Simulation summary

Si1 Ta1 Ti1 Zn1 [Fmmm] | PBEsol (remark: doubtful: the cell and its end members may not have kept one structure) | Ti2ZnSi–Ta2ZnSi mixing energy (Pmmm endmembers as reference): -21.72 meV per atom